DFT results

MnPdNiGa [I-4m2], (100) face, 3.8 Å film by MGGAC → work function φ 4.30 eV
Fr2KYBr6 [Fm-3m], (110) surface, 16.5 Å film by DFT-PBEsol → E_vac − E_VBM 6.19 eV
CaLaSi2 [Cmcm], (001) face, 9.8 Å film by BLYP → work function φ 3.08 eV
SrCuInSe3 [P21/m] by DFT-PBEsol → lowest zone-centre optic mode frequency (negative when imaginary) 41.01 1/cm
NbRu2Al [Fm-3m], As at the Al position, 1 in 8 by DFT-r2SCAN → near-Fermi-level density of states (DOS, window half-width ≈ 0.4 eV) 0.553 states/eV per atom
ScCo4Sb2 [P42/mnm], (100) face, 3.6 Å film by HSEsol (remark: doubtful: it includes the strain energy of another functional's geometry) → surface formation energy 1.22 J/m2
Ba2CaBiO6 [R-3], (11-20) face, 9.2 Å film by DFT-r2SCAN → work function φ 6.14 eV
CdAl4SbAs3Se [Pm] by DFT-HSE06 → electron effective mass m* 0.15 m₀
Ag2CuSnTe4 [I-42m], (100) face, 12.2 Å film by DFT-HSE06 (remark: doubtful: it includes the strain energy of another functional's geometry) → surface formation energy 0.40 J/m2
Sn2ZnO3 [Pmmn], neutral O vacancy (next to 2 Sn and 2 Zn), 24-atom cell by evGW@r2SCAN → calculated largest spacing between adjacent energy levels near the Fermi level 1.111 eV, calculated electronic gap between occupied and empty levels 1.111 eV
CoCu2 [Fm-3m], (111) surface, 9.4 Å film by DFT-PBEsol → net magnetic moment μ 0.58 μB per atom
Y4RuIr [C2/c], Au at the Ir position, 1 in 4 by DFT-r2SCAN → ΔE_sub 0.34 eV
Ba2Pt5Au5 [Pmmm] by DFT-HSE06 → near-Fermi-level density of states (DOS, window half-width ≈ 0.4 eV) 0.305 states/eV per atom, isotropic shear modulus μ (Hill approximation) 50.55 GPa, VRH Young's modulus 133.3 GPa, νH 0.319
Ti5Te4 [I4/m], Gd at the Ti position (12-fold site), 1 in 15 by DFT-PBEsol → ΔE_sub 0.82 eV
GaF3 [R-3m] by DD-r2SCANH → calculated energy gap 11.03 eV [measured: GaF3 (R-3c): band gap 9.8 eV]
YSc2In3N6 [P4/mmm] by DD-PBE0 → calculated largest spacing between adjacent energy levels near the Fermi level 1.112 eV, calculated electronic gap between occupied and empty levels 1.112 eV
HfTi3Se8 [P-3m1] by rev-vdW-DF2 → ΔEf -1.19 eV atom⁻¹
Mg3Cd3Se4Te2 [P3m1], neutral Mg-on-Se antisite (site 2 of 4), 48-atom cell by B3LYP → calculated electronic gap between occupied and empty levels 0.027 eV, maximum local spin moment 0.051 μ_B
Sc4Ga3Si [Pmm2], neutral Sc vacancy (next to 3 Ga and 4 Si), 32-atom cell by DFT-r2SCAN → near-Fermi-level density of states (DOS, window half-width ≈ 0.4 eV) 0.650 states/eV per atom
Rh3Pd [I4/mmm], (100) face, 3.8 Å film by DFT-PBEsol → near-Fermi-level density of states (DOS, window half-width ≈ 0.2 eV) 2.270 states/eV per atom
Pt3Ni2Al [Cmmm] by DFT-HSE06 → near-Fermi-level density of states (DOS, window half-width ≈ 0.4 eV) 0.253 states/eV per atom, degree of spin polarisation around EF -21.98 %
BaAu4In6 [P-6m2] by TM (remark: doubtful) → near-Fermi-level density of states (DOS, window half-width ≈ 0.4 eV) 0.390 states/eV per atom
PdSnSe4 [C2/m] by HSE06+D3 → calculated direct band gap 0.995 eV
LaNiBi [F-43m], neutral Ni self-interstitial, 24-atom cell by DFT-r2SCAN → max. displacement of host atoms 0.077 Å
ScPt3Al2 [P63/mmc] by AM05 → near-Fermi-level density of states (DOS, window half-width ≈ 0.4 eV) 0.301 states/eV per atom
Au2GeBi2 [P-1] by DFT-PBEsol → cell parameter a 4.232 Å, b 6.310 Å, length of lattice vector c 9.249 Å, crystallographic density Dx 12.80 g/cm3, average nearest-neighbor distance 2.746 Å, separation of the closest pair of atoms 2.584 Å
V3Rh2Pt [P4/mmm], (110) face, 3.8 Å film by HSEsol (remark: doubtful: it includes the strain energy of another functional's geometry) → surface formation energy 2.93 J/m2
V2GaC [P63/mmc], (11-20) face, 5.8 Å film by DFT-r2SCAN → surface formation energy 2.74 J/m2
MgLa2Co2 [Immm] by MACE-MPA-0 (machine-learned potential) (remark: doubtful: it relaxed to a cell whose proportions differ from the given one's by over 8%) → V/N 22.5 Å3/atom
Ta3MoSi2 [Fmm2], neutral H at an interstitial site, 36-atom cell by optB88-vdW → near-Fermi-level density of states (DOS, window half-width ≈ 0.4 eV) 0.676 states/eV per atom
La3Cu2Zn [P4/mmm], (110) face, 10.3 Å film by HISS (remark: doubtful: it includes the strain energy of another functional's geometry) → surface formation energy 0.81 J/m2
Zr3PtPd2Zn3 [P-62m] by PET-OMat-S (machine-learned potential) (remark: without LO-TO splitting) → top zone-centre optical mode 200 1/cm